With DFT (PBEsol), we obtain for the yttrium oxide Y₃O in P6₃22 a basal-plane resistivity due to electron-phonon scattering at 300 K of 126.9 uOhm cm, a phonon resistivity ρ_ph parallel to c at T = 300 K of 43.69 uOhm cm, an e-ph coupling constant of 0.638 and an electronic mean free path at T = 300 K of 1.921 nm. Calculations on intermetallic Mo₂Ga in I4/mmm with DFT (PBEsol) yield a basal-plane resistivity due to electron-phonon scattering at 300 K of 60.05 uOhm cm, a phonon resistivity ρ_ph parallel to c at T = 300 K of 43.96 uOhm cm, an e-ph coupling constant of 1.302 and an electronic mean free path at T = 300 K of 2.484 nm. Calculations on intermetallic Mo₄Al in I4/m with DFT (r2SCAN) yield a basal-plane resistivity due to electron-phonon scattering at 300 K of 31.80 uOhm cm, a phonon resistivity ρ_ph parallel to c at T = 300 K of 24.57 uOhm cm, an e-ph coupling constant of 0.437 and an electronic mean free path at T = 300 K of 5.829 nm. With DFT (r2SCAN), we obtain for intermetallic SrMgAg₂Zn₂ in P-3m1 a basal-plane resistivity due to electron-phonon scattering at 300 K of 7.851 uOhm cm, a phonon resistivity ρ_ph parallel to c at T = 300 K of 29.78 uOhm cm, an e-ph coupling constant of 0.380 and an electronic mean free path at T = 300 K of 12.41 nm. With DFT (r2SCAN), we obtain for LaCaSi4 in I-4m2 a basal-plane resistivity due to electron-phonon scattering at 300 K of 21.16 uOhm cm, a phonon resistivity ρ_ph parallel to c at T = 300 K of 83.30 uOhm cm, an e-ph coupling constant of 0.476 and an electronic mean free path at T = 300 K of 7.944 nm. Calculations on intermetallic Y₂Ir₃Zn in R-3m with DFT (r2SCAN) yield a basal-plane resistivity due to electron-phonon scattering at 300 K of 68.50 uOhm cm, a phonon resistivity ρ_ph parallel to c at T = 300 K of 44.06 uOhm cm, an e-ph coupling constant of 0.724 and an electronic mean free path at T = 300 K of 2.868 nm. With DFT (r2SCAN), we obtain for intermetallic NbIn₂ in P4/mmm a basal-plane resistivity due to electron-phonon scattering at 300 K of 14.01 uOhm cm, a phonon resistivity ρ_ph parallel to c at T = 300 K of 88.15 uOhm cm, an e-ph coupling constant of 0.276 and an electronic mean free path at T = 300 K of 10.35 nm. Calculations on NbCoSi in P4/nmm with DFT (r2SCAN) yield a basal-plane resistivity due to electron-phonon scattering at 300 K of 23.90 uOhm cm, a phonon resistivity ρ_ph parallel to c at T = 300 K of 33.07 uOhm cm, an e-ph coupling constant of 0.176 and an electronic mean free path at T = 300 K of 9.401 nm. With DFT (r2SCAN), we obtain for intermetallic V₄W in R-3m a basal-plane resistivity due to electron-phonon scattering at 300 K of 21.08 uOhm cm, a phonon resistivity ρ_ph parallel to c at T = 300 K of 24.23 uOhm cm, an e-ph coupling constant of 0.921 and an electronic mean free path at T = 300 K of 2.555 nm. With DFT (PBEsol), we obtain for Ta2Cu2Si2AsP in P4mm (on the lattice of Zr2Cu2Si2AsP) a basal-plane resistivity due to electron-phonon scattering at 300 K of 31.23 uOhm cm, a phonon resistivity ρ_ph parallel to c at T = 300 K of 55.43 uOhm cm, an e-ph coupling constant of 0.451 and an electronic mean free path at T = 300 K of 4.890 nm. With DFT (r2SCAN), we obtain for intermetallic MgPt₂ in P-62m a basal-plane resistivity due to electron-phonon scattering at 300 K of 7.190 uOhm cm, a phonon resistivity ρ_ph parallel to c at T = 300 K of 11.50 uOhm cm, an e-ph coupling constant of 0.221 and an electronic mean free path at T = 300 K of 14.04 nm. Calculations on NiAs-type titanium monoarsenide in P6₃/mmc with DFT (PBEsol) yield a basal-plane resistivity due to electron-phonon scattering at 300 K of 51.02 uOhm cm, a phonon resistivity ρ_ph parallel to c at T = 300 K of 24.66 uOhm cm, an e-ph coupling constant of 0.344 and an electronic mean free path at T = 300 K of 3.606 nm. Calculations on intermetallic V₂In in I4/mmm ([001] axis strained uniaxially by -1.5%) with DFT (r2SCAN) yield a basal-plane resistivity due to electron-phonon scattering at 300 K of 11.84 uOhm cm, a phonon resistivity ρ_ph parallel to c at T = 300 K of 73.88 uOhm cm, an e-ph coupling constant of 0.268 and an electronic mean free path at T = 300 K of 7.430 nm. Calculations on Sc3WRu4 in P4/mmm with DFT (PBEsol) yield a basal-plane resistivity due to electron-phonon scattering at 300 K of 7.215 uOhm cm, a phonon resistivity ρ_ph parallel to c at T = 300 K of 37.31 uOhm cm, an e-ph coupling constant of 0.369 and an electronic mean free path at T = 300 K of 19.21 nm. Calculations on HfNbBN in R3m (on the lattice of HfNbCN) with DFT (r2SCAN) yield a basal-plane resistivity due to electron-phonon scattering at 300 K of 23.14 uOhm cm, a phonon resistivity ρ_ph parallel to c at T = 300 K of 24.52 uOhm cm, an e-ph coupling constant of 0.688 and an electronic mean free path at T = 300 K of 4.615 nm. Calculations on intermetallic RuPtGa₂ in P4/mmm with DFT (r2SCAN) yield a basal-plane resistivity due to electron-phonon scattering at 300 K of 13.98 uOhm cm, a phonon resistivity ρ_ph parallel to c at T = 300 K of 13.53 uOhm cm, an e-ph coupling constant of 0.366 and an electronic mean free path at T = 300 K of 13.88 nm. Calculations on intermetallic SrPtAl₃ in I4mm with DFT (r2SCAN) yield a basal-plane resistivity due to electron-phonon scattering at 300 K of 13.85 uOhm cm, a phonon resistivity ρ_ph parallel to c at T = 300 K of 15.00 uOhm cm, an e-ph coupling constant of 0.370 and an electronic mean free path at T = 300 K of 9.960 nm. Calculations on CuRh2 in I4/mmm with DFT (PBEsol) yield a basal-plane resistivity due to electron-phonon scattering at 300 K of 12.79 uOhm cm, a phonon resistivity ρ_ph parallel to c at T = 300 K of 12.60 uOhm cm, an e-ph coupling constant of 0.429 and an electronic mean free path at T = 300 K of 4.836 nm. With DFT (r2SCAN), we obtain for BaCu2P2 in I4/mmm a basal-plane resistivity due to electron-phonon scattering at 300 K of 21.47 uOhm cm, a phonon resistivity ρ_ph parallel to c at T = 300 K of 42.93 uOhm cm, an e-ph coupling constant of 0.484 and an electronic mean free path at T = 300 K of 5.659 nm. Calculations on intermetallic BaCa in R-3m with DFT (PBEsol) yield a basal-plane resistivity due to electron-phonon scattering at 300 K of 46.93 uOhm cm, a phonon resistivity ρ_ph parallel to c at T = 300 K of 54.63 uOhm cm, an e-ph coupling constant of 0.328 and an electronic mean free path at T = 300 K of 5.152 nm. Calculations on Sr2NiGe in R3m with DFT (r2SCAN) yield a basal-plane resistivity due to electron-phonon scattering at 300 K of 39.02 uOhm cm, a phonon resistivity ρ_ph parallel to c at T = 300 K of 388.5 uOhm cm, an e-ph coupling constant of 0.533 and an electronic mean free path at T = 300 K of 5.455 nm. Calculations on intermetallic LaNiAl in P-62m with DFT (PBEsol) yield a basal-plane resistivity due to electron-phonon scattering at 300 K of 91.56 uOhm cm, a phonon resistivity ρ_ph parallel to c at T = 300 K of 47.20 uOhm cm, an e-ph coupling constant of 0.530 and an electronic mean free path at T = 300 K of 2.900 nm. Calculations on ScPtPd2 in P4/mmm with DFT (r2SCAN) yield a basal-plane resistivity due to electron-phonon scattering at 300 K of 13.20 uOhm cm, a phonon resistivity ρ_ph parallel to c at T = 300 K of 9.279 uOhm cm, an e-ph coupling constant of 0.249 and an electronic mean free path at T = 300 K of 13.10 nm. With DFT (r2SCAN), we obtain for intermetallic IrPtCu₂ in P4mm a basal-plane resistivity due to electron-phonon scattering at 300 K of 15.38 uOhm cm, a phonon resistivity ρ_ph parallel to c at T = 300 K of 23.43 uOhm cm, an e-ph coupling constant of 0.434 and an electronic mean free path at T = 300 K of 5.621 nm.